With r²SCAN on r²SCAN+rVV10 geometries, we obtain for a surface Ru atom (bonded to 9 Ru, and to Cl of the adsorbate; 1.2 Å below the adsorbate-free surface's top heavy atom) beside intact adsorbed SiMe2Cl2 on Ru(0001)-(2×2) with 0.25 ML of O in hcp sites (coverage 0.99 per nm²) (remark: at best metastable, as a reacted form is lower) a net Bader charge of the ruthenium atom in the ground state of 0.07 e and an atoms-in-molecules (AIM) charge on Ru with the core vacancy present and its charge counted of -0.22 e.